DFT results

MACE-MPA-0 (machine-learned potential) run on SrNi4O8 [R-3m, no. 166] (remark: doubtful: the cell is unstable against strain in DFT) finished: shear modulus (Hill average) = 54.92 GPa, Young's modulus (Hill average) = 145.1 GPa, elastic constant C11 = 236.7 GPa, elastic constant C12 = 118.4 GPa, elastic constant C13 = 62.64 GPa, elastic constant C33 = 254.4 GPa
MACE-MPA-0 (machine-learned potential) run on Na2LiO3 [Cm] finished: shear modulus (Hill average) = 6.21 GPa, Young's modulus (Hill average) = 17.81 GPa, highest zone-centre vibration of the computed cell = 868.3 cm⁻¹, Poisson's ratio (Hill average) = 0.434, longitudinal speed of sound in a polycrystal = 5.037 km/s, transverse speed of sound in a polycrystal = 1.719 km/s
DFT (PBEsol) run on CsAgC2 [P4/mmm] finished: shear modulus (Hill average) = 12.24 GPa, Young's modulus (Hill average) = 31.89 GPa, elastic constant C11 = 22.70 GPa, elastic constant C12 = 13.71 GPa, elastic constant C13 = 0.80 GPa
SevenNet-l3i5 (machine-learned potential) run on Ta2Nb3Bi [Amm2] (remark: doubtful: it relaxed to a cell whose proportions differ from the given one's by over 8%) finished: shear modulus (Hill average) = 16.32 GPa, Young's modulus (Hill average) = 47.44 GPa, highest zone-centre vibration of the computed cell = 175.6 cm⁻¹, energy of mixing from Nb5Bi and Ta5Bi in the Cmmm structure = 24.15 meV/atom, Poisson's ratio (Hill average) = 0.453, longitudinal speed of sound in a polycrystal = 3.961 km/s
PET-OMat-S (machine-learned potential) run on VRuCo2 [P4/mmm, no. 123] finished: shear modulus (Hill average) = 136.7 GPa, Young's modulus (Hill average) = 343.7 GPa, elastic constant C11 = 344.0 GPa, elastic constant C12 = 198.4 GPa, elastic constant C13 = 168.0 GPa, elastic constant C33 = 363.3 GPa
PET-MAD-S 1.6 (machine-learned potential) run on Na3BiSb2Te6 [C2/m, no. 12] finished: shear modulus (Hill average) = 17.38 GPa, Young's modulus (Hill average) = 43.40 GPa, highest zone-centre vibration of the computed cell = 152.6 cm⁻¹, energy of mixing from NaBiTe2 and NaSbTe2 in the R-3m structure = 0.161 meV/atom, Poisson's ratio (Hill average) = 0.248, longitudinal speed of sound in a polycrystal = 3.064 km/s
DFT (LDA) run on CaSiF6 [Fm-3m, no. 225] finished: shear modulus (Hill average) = 30.43 GPa, Young's modulus (Hill average) = 80.83 GPa, elastic constant C11 = 204.6 GPa, elastic constant C12 = 15.27 GPa, elastic constant C44 = 10.69 GPa
DFT (PBEsol) run on Ba2LaAgF8 [I4/mmm, no. 139] finished: shear modulus (Hill average) = 19.09 GPa, Young's modulus (Hill average) = 52.06 GPa, elastic constant C11 = 88.75 GPa, elastic constant C12 = 48.22 GPa, elastic constant C13 = 47.99 GPa